Computed values

DFT (r2SCAN) gives tetragonal Ir₂Rh₃CoP₃ [P4/nmm, #129] a total magnetic moment per atom of 0.0 μB/atom.
DFT (r2SCAN) predicts that cubic Rh₂Ra [Fd-3m, #227] has a cell volume per atom of 21 Å³ per atom.